{"formula": "MnP-type NiSi with Si substituted on Ni sites at the (110) twin boundary", "case": "substituting on the most open Ni site, one antisite atom per 0.68 nm²", "xc": "r2SCAN", "remark": "not checked against measurements", "E_seg relative to a substitutional site in bulk NiSi (negative if bound) [eV]": -0.44}
{"formula": "amorphous In-Ga oxide (In:Ga = 1:1)", "case": "O atom (bonded to 3 Ga at 1.83 to 2.05 Å) (the lower in coupling of 2 such), defect-free, quenched sample 3", "xc": "r2SCAN with semicore states", "remark": "such values missed their lab check; a learned potential made the glass", "NQCC C_Q for ¹⁷O [MHz]": 4.77}
{"formula": "clean Co(0001)", "case": "reaction MoO2Cl2 → MoO2Cl* + Cl* at a full inhibitor layer of (dimethylamino)trimethylsilane (bound by SiMe3(NMe2) → SiC5H14N* + ½ H2; 2.0 per nm²), less one molecule per cell,, 1.47 nm² cell", "xc": "rev-vdW-DF2//r2SCAN+rVV10", "remark": "not checked against measurements", "reaction energy to the adsorbed products, relative to the separated reactants [eV]": -2.99}
{"formula": "HfO₂/SiO₂/Si(001) structure with nitridation of the SiO₂ layer", "case": "O atom (bonded to 2 Si at 1.65 to 1.69 Å with an angle of 153°; 2.8 Å from the defect's centre; 1.0 Å into the amorphous SiO2 from the Si/SiO2 interface at the channel's upper face) at a Si dangling bond (backed by three Si) (charge +1; 1.3 Å into the Si from the Si/SiO2 interface at the channel's upper face) in a stack", "xc": "HSE06 ΔSCF", "remark": "atoms' shifts narrowly missed their lab check; one small model of the interface", "O 1s BE shift vs. the same atom without the defect [eV]": 0.38}
{"formula": "the gas-phase dissociation Ti(OiPr)2 → Ti(OiPr) + OiPr", "xc": "r2SCAN-D4//ωB97X-D3(BJ)", "remark": "not checked against measurements; a ground state's spin is unsure", "bond dissociation energy at 0 K [eV]": 4.90}
{"formula": "h-boron nitride", "sg": "P6₃/mmc", "case": "Rh dopant on a B site (Rh_B), with the pure elements as reservoirs", "xc": "r2SCAN+rVV10 with HSE06 band edges", "remark": "not converged with the cell's size; not checked against measurements", "defect formation energy at mid-gap [eV]": 7.52, "stable charge state q at midgap EF [e]": 0.00}
{"formula": "reaction MoF6* + H* → MoF5* + HF* on Si-terminated tetragonal MoSi2(112) precovered with 7.3 H per nm²", "case": "1.24 nm² cell", "xc": "harmonic transition-state theory on RPBE//rev-vdW-DF2", "remark": "the surface itself rearranges; the layer rearranges into a higher form than its reference, and a lower one may exist; a ligand has nearly left the adsorbed molecule; a lower path, on which other bonds change too, may exist; may be too fast, as any rise to the separated fragments isn't counted", "log10(kf/s⁻¹) at 200 °C, per site at unit coverages": -6.7, "log10(kf/s⁻¹) at 300 °C, per site at unit coverages": -3.1, "log10(kf/s⁻¹) at 400 °C, per site at unit coverages": -0.6}
{"formula": "SiO₂ in non-crystalline form", "case": "one triplet O2 molecule, at one cell's lowest site, centred 3.11 Å from the nearest atom of the undisturbed glass, closest contact O to O 3.08 Å", "xc": "r2SCAN+rVV10", "remark": "not checked against measurements; a learned potential made the glass; the search can miss sites where the gas takes an electron or reacts", "solution energy E_sol (gas-phase reference, negative = bound) [eV]": -0.31, "zero-point energy correction to the solution energy [eV]": 0.02}
{"formula": "beta-silicon nitride", "sg": "P6₃/m", "case": "P dopant on a Si site (P_Si), net spin 1 μB at charge -2 and 0 μB at charge -3", "xc": "r2SCAN", "remark": "it has rearranged away from the named sites; one charge is never the lowest (negative U)", "configuration coordinate displacement ΔQ for the -2/-3 transition [amu^½ Å]": 2.14, "maximum ionic displacement between the -2 and -3 charge states [angstrom]": 0.27}
{"formula": "Al(acac)(CH3) adsorbed on Al-terminated RuAl(100)", "case": "acac: acetylacetonate", "xc": "RPBE//rev-vdW-DF2", "remark": "the same calculation in rev-vdW-DF2 missed its lab check", "formation energy (reference phases: Al(s), CH₄(g), H₂O(g), H₂(g)) [eV]": 4.46}
{"formula": "fluorite-type nickel disilicide", "case": "Si vacancy (V_Si)", "xc": "PBEsol", "remark": "not checked against measurements", "one third of the trace of the isotropic elastic dipole tensor, Tr(P)/3 (positive if the defect expands the lattice) [eV]": -8.4}
{"formula": "fluorite calcium fluoride", "case": "C in an interstitial position (Cᵢ)", "xc": "HSE06", "C–F nearest-neighbour bond length for charge +2 [angstrom]": 1.42, "C–F nearest-neighbour bond length for charge +1 [angstrom]": 1.47, "C–F nearest-neighbour bond length for charge 0 [angstrom]": 1.39, "C–F nearest-neighbour bond length for charge -1 [angstrom]": 1.53, "C–Ca nearest-neighbour bond length for charge -2 [angstrom]": 2.26, "C–Ca nearest-neighbour bond length for charge -3 [angstrom]": 2.14}
{"formula": "amorphous mixed oxide of indium, gallium and zinc in the atomic proportions 1:3:6", "case": "Zn atom (bonded to 4 O; 3.92 Å from the defect) at an O vacancy holding one H (charge -1; as H on metal; the missing O was bonded to 1 Ga and 3 Zn; nearest metals Zn at 1.4 Å, Zn at 1.4 Å, Zn at 1.6 Å, Zn at 3.4 Å and Zn at 3.4 Å)", "xc": "r2SCAN", "remark": "not checked against measurements; a learned potential made the glass; metals trap two of the electrons, and in HSE06 such forms are almost never as stable as charge +1; without the cell's charged background, about 0.2 eV higher per unit of positive charge; with the core hole its sign may differ", "initial-state Zn 1s core-level binding energy shift relative to the Zn average in the defect-free film [eV]": -0.02, "initial-state Zn 1s core-level shift (CLS) from the same atom's binding energy in the pristine structure [eV]": -0.13}
{"formula": "unimolecular decomposition of MoH₆(g) to MoH₅(g) and H(g)", "xc": "B2GP-PLYP-D3(BJ)//ωB97X-D3(BJ)", "remark": "not checked against measurements", "bond dissociation energy at 0 K [eV]": 2.55}
{"formula": "the gas-phase dissociative electron attachment e⁻ + HfF(OH)2 → Hf(OH)2 + F⁻", "xc": "CCSD(T)//ωB97X-D3(BJ)", "remark": "not checked against measurements", "thermochemical onset at 0 K [eV]": 3.22}
{"formula": "surface reaction MoO(OH)I₂_ads → MoO₂I₂_ads + H_ads on single-crystal Mo(321)", "xc": "optB88-vdW//rev-vdW-DF2", "remark": "this method puts whole depositions too far uphill; a bond is so stretched that an adsorbate may be little more than its pieces", "ΔE of reaction with adsorbates at infinite separation [eV]": -0.73}
{"formula": "one Ru atom on free-standing pristine monolayer 1H-TaS2", "xc": "r2SCAN+rVV10 on rev-vdW-DF2 geometries", "remark": "not checked against measurements; noisy, as this method makes the sheet falsely magnetic", "cross-layer diffusion barrier from the global-minimum site [eV]": 3.15}
{"formula": "product complex of the gas-phase ligand exchange Rh(acac)(cod) + Al(CH3)3 → Rh(CH3)(cod) + Al(acac)(CH3)2", "case": "singlet; acac: acetylacetonate, cod: 1,5-cyclooctadiene", "xc": "ωB97X-D3(BJ)", "Rh-O bond length (bond that breaks during the reaction) [angstrom]": 3.29, "Rh-O MBO (bond broken on reaction)": 0.00, "Al-C bond length (bond that breaks during the reaction) [angstrom]": 2.88, "Al-C MBO (bond broken on reaction)": 0.12, "rhodium–carbon distance for the bond that the reaction forms [angstrom]": 2.07, "Rh–C Mayer BO (bond made in the reaction)": 0.92}
{"formula": "the gas-phase dissociation PdF2 → PdF + F", "xc": "PBE0-D3(BJ)//ωB97X-D3(BJ)", "remark": "not checked against measurements; a ground state's spin is unsure", "bond dissociation energy at 0 K [eV]": 3.07}
{"formula": "interstitial O in amorphous In-Zn oxide (In:Zn = 1:2)", "case": "at a site where it rests at charge 0 as a peroxide ion, with O bonded to Zn at 1.99 Å, In at 2.13 Å, Zn at 2.45 Å, and O bonded to Zn at 2.08 Å, In at 2.30 Å, In at 2.31 Å, Fermi level at the conduction band minimum, against ½O2", "xc": "HSE06", "remark": "a learned potential made the glass; not checked against measurements, and a related check on crystals missed; one site in one model", "charged-state formation energy (q = 0) [eV]": 0.83}
{"formula": "pair of neutral Cr and Lu atoms in vacuum", "case": "lowest electronic state found, relative to the separate atoms", "xc": "scalar-relativistic CCSD(T)", "remark": "not checked against measurements", "interaction energy ΔE_int at 1.5 Å [eV]": 10.29, "interaction energy ΔE_int at 1.8 Å [eV]": 2.084, "interaction energy ΔE_int at 2.2 Å [eV]": -0.058, "interaction energy ΔE_int at 2.4 Å [eV]": -0.498}
{"formula": "bromine-doped 2H-MoSe₂ (P63/mmc) at a doping level of 5.0×10²⁰ atoms/cm³ (1.56% Se-site substitution)", "case": "bulk layered crystal, periodic array of neutral dopants, at the undoped r2SCAN+rVV10 lattice, no spin-orbit coupling", "xc": "TASK on r2SCAN+rVV10 geometries", "remark": "not checked against measurements; its carriers are neither clearly free nor bound", "energy of the conduction valley at 0.25 of the way from K to H relative to the band edge (undoped host) [eV]": 0.033, "depth of the valence valley at K below the valence band edge (undoped host) [eV]": 0.330, "change on doping in the depth of the valence valley at K below the valence band edge [eV]": -0.010}
{"formula": "amorphous Ga-Zn oxide (Ga:Zn = 1:2)", "case": "Zn atom (neighbours O at 1.90, 1.93, 2.05 and 2.24 Å; nearest metal Ga at 3.17 Å; 2.8 Å from the defect) at interstitial H (charge 0; as H on metal; nearest metals Zn at 1.9 Å, Zn at 1.9 Å, Zn at 2.8 Å, Ga at 2.9 Å and Ga at 3.4 Å)", "xc": "r2SCAN", "remark": "a learned potential made the glass; the structure isn't a minimum in HSE06; this form is never the stable one in HSE06", "s-orbital spin population in the atom's PAW sphere [electrons]": -0.001, "p spin population ρp inside the atom's PAW sphere [electrons]": -0.001, "d spin density integrated over the atom's PAW sphere [electrons]": 0.000}
{"formula": "adsorbed NH₃ on W(110)", "xc": "detailed balance with unit sticking on RPBE//rev-vdW-DF2", "remark": "the same calculation in rev-vdW-DF2 missed its lab check on binding energies", "desorption rate constant at 200 °C, log10(k/s⁻¹)": 8.3, "desorption rate constant at 300 °C, log10(k/s⁻¹)": 9.5, "desorption rate constant at 400 °C, log10(k/s⁻¹)": 10.3}
{"formula": "clean Ru(0001)", "case": "C atom (bonded to 2 H and 2 C; 3.7 Å above the adsorbate-free surface's top heavy atom; one of 3 alike) of intact adsorbed HexSH, coverage 0.99 per nm²", "xc": "PBEsol ΔSCF on r2SCAN+rVV10 geometries", "remark": "its lab check passed, but had no case like this; at best metastable, as a reacted form is lower", "binding energy Eb of the carbon 1s level with respect to the Fermi energy after calibration to one experimental line [eV]": 284.37}
{"formula": "non-polar orthorhombic (Pbcn) Hf0.75Zr0.25O2 with uncompensated vacancies on 1.56% of the O sites", "case": "stress-free, one quasi-random Hf24Zr8O63 cell", "xc": "HSE06 on r2SCAN+rVV10 geometries", "remark": "not checked against measurements", "computed band gap Eg (counting any defect levels) [eV]": 2.41}
{"formula": "the gas-phase dissociation Al(NEt2)⁺ → Al + NEt2⁺ (rearranged)", "xc": "ωB97M-V//ωB97X-D3(BJ)", "remark": "not checked against measurements", "dissociation energy at 0 K [eV]": 1.16}
{"formula": "gas-phase dissociative ionization e⁻ + BHMe2 → BHMe⁺ + CH3 + 2 e⁻", "xc": "CCSD(T)//ωB97X-D3(BJ)", "remark": "not checked against measurements", "thermochemical onset at 0 K [eV]": 11.40}
{"formula": "diffusion of the Ni self-interstitial along the coincidence interface of NiAl(110) with Ru(0001)", "case": "matched at 8:15 surface cells, rotated by 30°, Ru strained by -0.2% and -2.2%", "xc": "r2SCAN", "remark": "this method missed its lab check; an idealized interface", "segregation energy of the defect from the NiAl lattice interior (negative = trapped at the boundary) [eV]": -2.03}
{"formula": "the gas-phase dissociation Ag(NH3) → Ag + NH3", "xc": "CCSD(T)//ωB97X-D3(BJ)", "remark": "not checked against measurements", "bond dissociation energy at 0 K [eV]": 0.23}
{"formula": "magnesium fluoride", "sg": "P4₂/mnm", "case": "cleavage along the (110) plane, rutile-type structure, cut between atomic planes 0.69 Å apart, with F outermost on both sides", "xc": "r2SCAN", "remark": "on a k-mesh that may miss the band edges", "computed band gap at a rigid opening of 1.05 Å [eV]": 6.81, "computed band gap at a rigid opening of 1.4 Å [eV]": 6.45, "computed band gap at a rigid opening of 1.9 Å [eV]": 6.15, "computed band gap at a rigid opening of 2.6 Å [eV]": 6.00, "computed band gap at a rigid opening of 3.6 Å [eV]": 5.98}
{"formula": "aqueous [CeF7]³⁻", "case": "capped octahedral, singlet", "xc": "ωB97M-V/SMD//B3LYP-D4 with no outer waters", "IAO partial charge of Ce [e]": 1.31, "IAO charge per coordinated F (avg.) [e]": -0.61}